Within rev-vdW-DF2, a single SnSe2 sheet on a polar monolayer In2Te3 substrate of the α-In2Se3 structure type (2×2 on √3×√3 cells, rotated by 30°, the polar layer strained to fit, as the polar layer's dipole switches from away from SnSe2 to toward it) (remark: not checked against measurements; rough, as the gap is nearly or fully closed; sensitive to the choice of valence shells) is found to have a ΔE/A of 0.45 meV/Å².
monolayer H-WTe2 on a polar monolayer of α-In2Se3-type Ga2S3 (1×1 on 1×1 cells, the polar layer strained to fit, as the polar layer's dipole switches from away from H-WTe2 to toward it) was studied in r²SCAN+rVV10 (remark: not checked against measurements), where its ΔE/A equals 1.34 meV/Å², its change in the vacuum electrostatic potential offset V_top − V_bottom equals 3.075 V, its change in the valence band offset (H-WTe2's edge minus the polar layer's) equals -1.461 eV, its change in the conduction band offset (H-WTe2's edge minus the polar layer's) equals -1.376 eV and its change in the mean electrostatic potential at H-WTe2's atoms relative to the polar layer's equals 1.448 V.